Simulation summary

DFT (PBEsol) predicts that the (100) face of AgCuIn4 [I422, No. 97] (6.8 Å film) has a work function φ of 4.2 eV. DFT (PBEsol) predicts that Mg3Zn2O5 [C2/m] has a shear modulus (VRH average) of 99.29 GPa and an E_VRH of 249.4 GPa. DFT (LDA) gives the (11-20) face of Co3Si2 [P-6m2, No. 187] (3.8 Å film) (remark: doubtful: it includes the strain energy of another functional's geometry) a surface energy of 2.2 J/m^2. DFT (PBE) gives the (100) face of Ti2PtPdSi2 [Pmn21, No. 31] (5.7 Å film) a work function φ of 4.5 eV.